Simulation summary

compound & symmetry & system & theory & remark & conduction band minimum below the vacuum level [eV] \\
\hline
Cd4FeOSe4(100) surface & I-4 & t_film = 18.1 Å & DFT-HSE06 & doubtful & 5.30 \\
InSbSSe2 & P3m1 & atomically thin sheet, 1 monolayer & revTPSS & doubtful & 4.50 \\